Simulation summary

We ran r2SCAN on a Bi dopant on a Se site in MgCdSe2 (#115) (1 out of 16) and found that its cell parameter a is 4.284 Å, its c-axis lattice parameter is 6.112 Å, its average of the 4 shortest interatomic distances from the doping site is 2.841 Å and its ΔV_atom/V_atom is 1.891 %.

We ran r2SCAN on Ca3Ga2Ge2 (Immm) and found that its cell parameter a is 4.077 Å, its b lattice parameter is 4.514 Å and its c-axis lattice parameter is 18.23 Å.